Computed values

Q: What does r2SCAN meta-GGA give for nickel at the magnesium position in wolframite-type MgWO₄ (substituted fraction x = 1/8)?
A: The net spin magnetic moment per cell is 2 μB and the largest atomic spin magnetic moment is 1.681 μB.